Computed values

ZrSeTe (space group P3m1), neutral Te vacancy, 27-atom cell, from the pure elements by MACE-MPA-0 (machine-learned potential) (remark: doubtful: it includes the strain energy of another functional's geometry) → defect formation enthalpy ΔH_f 1.43 eV
ordered Ga0.6Al0.4As (space group Imm2, no. 44), (100) surface, 8.1 Å thick layer by RPBE (remark: doubtful: it includes the strain energy of another functional's geometry) → surface energy per unit area 0.52 J m-2
Pd4ZnAl (space group Pmn21), (100) surface, 4.1 Å film by PBE → workfunction 4.53 eV
Heusler Ni2MnGe, (110) surface, 6.1 Å thick layer by PBEsol → magnetization M 1.08 Bohr magnetons per atom
c-Si, (001) surface, 4.1-Å-thick slab passivated with hydrogen by AM05 (remark: doubtful: it includes the strain energy of another functional's geometry) → excess energy per unit surface area vs. the bulk and free H2 molecules 0.486 J m-2
CaPbTe2 (space group R-3m), (11-20) surface, 4.5 Å film by PBEsol → surface energy per unit area 0.36 J m-2
PtPdGe (space group Pm, no. 6), Zn-for-Pd substitution (site 1 of 3), 16.7% Zn-doped by r²SCAN → density of states within about 0.4 eV of the Fermi energy 0.200 states/eV per atom
ordered InGa0.5Al0.5O3 (space group Cm, no. 8) by SevenNet-0 (machine-learned potential) → enthalpy of formation -1.92 eV/atom
ordered Cd0.25Hg0.5Zn0.25S (space group Cm, no. 8) by PBE → lowest optical-branch frequency at the BZ center (negative for an imaginary mode) 23.55 1/cm
Hf2N2O (space group C2/m, no. 12), (100) surface, 4.4 Å thick layer by PBEsol (remark: doubtful) → calculated minimum direct band gap 2.111 eV
tetragonal Ni2BaAs2 (space group I4/mmm, no. 139) by PBEsol → Fermi-level density of states 0.742 states/eV per atom
SnSb (space group I-4m2, no. 119), (100) surface, 9.1 Å thick layer by PBE → workfunction 4.28 eV
ordered GaTe0.5Se0.5 (space group P63mc, no. 186), 2D sheet, N = 3 layers by r²SCAN+D3(BJ) → mean nearest-neighbor separation 2.497 Å, thickness t measured between outermost atomic centres 21.41 Å, average spacing between adjacent layers 8.283 Å
La5YO9 (space group Cm), N substituting for O (site 1 of 9), 1 in 18 by SevenNet-0+D3(BJ) (machine-learned potential) → substitutional energy 5.02 eV
CaCsCl3 (space group Cmmm, no. 65), (110) biaxial strain ε_∥ = -1.5%, ordered-cell indexing by r²SCAN0 → calculated largest energy gap near the Fermi level 7.828 eV, calculated gap between the highest occupied and lowest unoccupied levels 7.828 eV
WRe3S6Se2 (space group P3m1, no. 156) by PBE+D3(BJ) → mass density 8.530 g cm⁻³, mean nearest-neighbor separation 2.414 Å, a-axis length 3.192 Å, c 24.11 Å, average distance d_avg from W to the 6 nearest atoms 2.468 Å, average distance d_avg from Re to the 6 nearest atoms 2.417 Å